{"compound": "Sr2ZrO4", "space_group": "Pbam", "method": "PBEsol", "calculated largest spacing between adjacent energy levels near the Fermi level [eV]": 3.540, "calculated HOMO-LUMO energy gap ΔE_HL [eV]": 3.540}